{"compound": "slab model of the tetragonal Hf₀.₅Zr₀.₅O₂ (101) surface (P42/nmc, free-standing, 6 cation layers)", "system": "indexed on a 3.6 × 3.6 × 5.2 Å cell, Hf and Zr in alternate planes, with 2 H2O taken up on each face, doped with 1 La for Hf and 1 interstitial H per 45 Å² cell, dopants in the second cation layer at the face with the higher vacuum level before doping", "method": "PBEsol on r²SCAN+rVV10 geometries", "remark": "not checked against measurements; sensitive to the arrangement of H", "Δ(ΔE_vac) on doping (higher minus lower vacuum-level face of the undoped film) [eV]": -0.30}
{"compound": "slab model of the tetragonal Hf₀.₅Zr₀.₅O₂ (101) surface (P42/nmc, free-standing, 6 cation layers)", "system": "indexed on a 3.6 × 3.6 × 5.2 Å cell, Hf and Zr in alternate planes, with 2 H2O taken up on each face, doped with 1 Sr for Hf and 1 O vacancy per 45 Å² cell, dopants in the outermost cation layer at the face with the higher vacuum level before doping", "method": "PBEsol on r²SCAN+rVV10 geometries", "remark": "not checked against measurements; sensitive to the arrangement of H", "Δ(ΔE_vac) on doping (higher minus lower vacuum-level face of the undoped film) [eV]": -1.58}
{"compound": "isolated slab with 6 metal-atom layers built from bulk ferroelectric Pca21 Hf₀.₅Zr₀.₅O₂ in the (001) orientation", "system": "c-axis polar, Hf and Zr planes alternating, (1×2) cell, 2 OH⁻ adsorbed at the positive polar face and 2 H⁺ at the negative polar face, 2 Ga substituted for Hf and 1 O vacancy in each 53 Å² cell, dopants in the first cation layer of the negative polar face", "method": "r²SCAN+rVV10", "remark": "not checked against measurements; includes a lasting rearrangement of the host; sensitive to the arrangement of H", "ΔE_vac(doped) − ΔE_vac(undoped) with ΔE_vac taken as positive minus negative polar face [eV]": 0.02}
{"compound": "isolated slab with 6 metal-atom layers built from bulk ferroelectric Pca21 Hf₀.₅Zr₀.₅O₂ in the (001) orientation", "system": "polar along c, Hf and Zr alternating plane by plane, 1×2 supercell, 2 OH⁻ added to the positive end and 2 H⁺ added to the negative end of the polarization, 2 Nd replacing Hf and 1 missing O per 53 Å² cell, dopants placed in the middle layers", "method": "r²SCAN+rVV10", "remark": "not checked against measurements; the doped film is only metastable; includes a rearrangement of a face; sensitive to the arrangement of H; its sign can depend on which middle layer the dopants took", "ΔE_vac(doped) − ΔE_vac(undoped) with ΔE_vac taken as positive minus negative polar face [eV]": -1.16}